Calculated properties

r²SCAN run on Ac2TlIn (Fm-3m) finished: CIELAB lightness L* = 85, a* value = 3, CIE 1976 b* coordinate = 0.00, chroma C* = 3
r²SCAN run on GaSc6P2Se3 (C2/m) finished: CIELAB lightness L* = 64, a* value = 4, CIE 1976 b* coordinate = 2, chroma C* = 4
r²SCAN run on Si3C (P-4m2) finished: CIELAB lightness L* = 62, a* value = 1, CIE 1976 b* coordinate = -5, chroma C* = 5
r²SCAN run on Sr2Pt3ZnGa4 (P-4m2) finished: CIELAB lightness L* = 83, a* value = 0.00, CIE 1976 b* coordinate = 2, chroma C* = 2
r²SCAN run on BiSnP2 (R-3m) finished: CIELAB lightness L* = 91, a* value = 0.00, CIE 1976 b* coordinate = -2, chroma C* = 2
r²SCAN run on GaSr2Ge (P2_1/m) finished: CIELAB lightness L* = 72, a* value = 2, CIE 1976 b* coordinate = -1, chroma C* = 2
r²SCAN run on Zr3Hf4 (P6_3/m) finished: CIELAB lightness L* = 82, a* value = -3, CIE 1976 b* coordinate = 1, chroma C* = 3
r²SCAN run on SnPd14Ti (P4/mmm) finished: CIELAB lightness L* = 85, a* value = 0.00, CIE 1976 b* coordinate = 3, chroma C* = 3
r²SCAN run on Al16Ni3La4 (P4/mmm) finished: CIELAB lightness L* = 81, a* value = 0.00, CIE 1976 b* coordinate = -3, chroma C* = 3
r²SCAN run on Zn3Rh4Ti (I4/mmm) finished: CIELAB lightness L* = 78, a* value = 1, CIE 1976 b* coordinate = -2, chroma C* = 3
r²SCAN run on Al2FeMn (I4/mmm) finished: CIELAB lightness L* = 78, a* value = 0.00, CIE 1976 b* coordinate = 3, chroma C* = 3
r²SCAN run on AgTiHf2 (P4/mmm) finished: CIELAB lightness L* = 84, a* value = 1, CIE 1976 b* coordinate = 7, chroma C* = 7